First-principles data

Calculations on Zr4Mg5 (I4/mmm, no. 139) with EAM (force field) yield a shear modulus (Hill average) of 27.82 GPa, a Young's modulus (Hill average) of 74.83 GPa, an elastic constant C11 of 118.8 GPa, an elastic constant C12 of 40.92 GPa, an elastic constant C13 of 78.04 GPa and an elastic constant C33 of 100.8 GPa.
Calculations on Ti2VN3 (P21/m) with PET-OMAD-S (machine-learned potential) yield a shear modulus (Hill average) of 141.2 GPa, a Young's modulus (Hill average) of 360.9 GPa, a Poisson's ratio (Hill average) of 0.278, a longitudinal speed of sound in a polycrystal of 8.901 km/s, a transverse speed of sound in a polycrystal of 4.935 km/s and an elastic Debye temperature of 786.5 K.
Calculations on Al2BaS2Se2 (Cccm, no. 66) with PET-OMAD-S+D3(BJ) (machine-learned potential) yield a shear modulus (Hill average) of 20.80 GPa, a Young's modulus (Hill average) of 52.33 GPa, a Poisson's ratio (Hill average) of 0.258, a longitudinal speed of sound in a polycrystal of 4.061 km/s, a transverse speed of sound in a polycrystal of 2.320 km/s and an elastic Debye temperature of 261.2 K.
Calculations on antifluorite K2Po with PET-MAD-S 1.6 (machine-learned potential) yield a shear modulus (Hill average) of 6.74 GPa, a Young's modulus (Hill average) of 17.07 GPa, an elastic constant C11 of 21.99 GPa, an elastic constant C12 of 7.28 GPa, an elastic constant C44 of 6.36 GPa and a Poisson's ratio (Hill average) of 0.267.
With PET-OMAD-S (machine-learned potential), we obtain for PbSnLi4S4Se2 (Cm, no. 8) a shear modulus (Hill average) of 12.81 GPa, a Young's modulus (Hill average) of 33.58 GPa, a highest zone-centre vibration of the computed cell of 390.1 cm⁻¹, an energy of mixing from Li2SnS2Se and Li2PbS2Se in the Cmc21 structure of 0.125 meV/atom, a Poisson's ratio (Hill average) of 0.310 and a longitudinal speed of sound in a polycrystal of 3.500 km/s.
Calculations on Sb4O2S2TeSe (Cm, no. 8) with r2SCAN+D3(BJ) yield a shear modulus (Hill average) of 18.37 GPa, a Young's modulus (Hill average) of 45.03 GPa, an energy of mixing from Sb2OSSe and Sb2OSTe in the C2/m structure of 2.778 meV/atom and a Poisson's ratio (Hill average) of 0.226.
Calculations on Fe3GaSi2 (P6/mmm) with SevenNet-l3i5 (machine-learned potential) yield a shear modulus (Hill average) of 80.01 GPa, a Young's modulus (Hill average) of 205.4 GPa, an elastic constant C11 of 287.0 GPa, an elastic constant C12 of 131.8 GPa, an elastic constant C13 of 78.89 GPa and an elastic constant C33 of 278.8 GPa.
With Stillinger-Weber (force field), we obtain for Cd4ZnS4Se (P1, no. 1) a shear modulus (Hill average) of 38.68 GPa, a Young's modulus (Hill average) of 96.53 GPa, a highest zone-centre vibration of the computed cell of 421.7 cm⁻¹, an energy of mixing from Cd5S4Se and Zn5S4Se in the I-4 structure of 8.928 meV/atom, a Poisson's ratio (Hill average) of 0.248 and a longitudinal speed of sound in a polycrystal of 4.841 km/s.
With SevenNet-l3i5 (machine-learned potential), we obtain for AuAg3Zr8Hf4 (I4/mmm, no. 139) a shear modulus (Hill average) of 27.62 GPa, a Young's modulus (Hill average) of 75.97 GPa, a highest zone-centre vibration of the computed cell of 170.1 cm⁻¹, an energy of mixing from HfZr2Ag and HfZr2Au in the P4/mmm structure of 3.570 meV/atom, a Poisson's ratio (Hill average) of 0.375 and a longitudinal speed of sound in a polycrystal of 3.828 km/s.
Calculations on ZnMg2Si (Amm2, no. 38) with PET-OMAD-S (machine-learned potential) yield a shear modulus (Hill average) of 28.04 GPa, a Young's modulus (Hill average) of 72.15 GPa, a Poisson's ratio (Hill average) of 0.287, a longitudinal speed of sound in a polycrystal of 5.429 km/s, a transverse speed of sound in a polycrystal of 2.969 km/s and an elastic Debye temperature of 372.4 K.
With MACE-MPA-0 (machine-learned potential), we obtain for HfTiNiSi2 (Pmc21) a shear modulus (Hill average) of 86.74 GPa, a Young's modulus (Hill average) of 220.4 GPa, a highest zone-centre vibration of the computed cell of 378.6 cm⁻¹, an energy of mixing from Ti2NiSi2 and Hf2NiSi2 in the P4/mbm structure of -0.035 meV/atom, a Poisson's ratio (Hill average) of 0.271 and a longitudinal speed of sound in a polycrystal of 5.983 km/s.
Calculations on Ag7CuRh (Imm2, no. 44) with MACE-MPA-0 (machine-learned potential) yield a shear modulus (Hill average) of 32.92 GPa, a Young's modulus (Hill average) of 88.76 GPa, a highest zone-centre vibration of the computed cell of 154.5 cm⁻¹, an energy of mixing from RhCu8 and RhAg8 in the I4/mmm structure of 34.74 meV/atom, a Poisson's ratio (Hill average) of 0.348 and a longitudinal speed of sound in a polycrystal of 3.750 km/s.